Calculated properties

Within LDA on r2SCAN+rVV10 geometries, a free-standing (001) film of 4 cation layers cut from θ (C2/m) Al2O3 (indexed on a 11.8 × 2.9 × 5.6 Å cell, bare) (remark: not checked against measurements) is found to have an energy of the crystal that it was cut from relative to the bulk α (corundum, R-3c) phase of 127.8 meV per cation.